Rb2TaOF5 (I4mm, No. 107) by r²SCAN+SOC => r2SCAN band gap with spin-orbit coupling 5.75 eV
LiPaF6 (R-3, No. 148) by r²SCAN+SOC => r2SCAN band gap with spin-orbit coupling 4.55 eV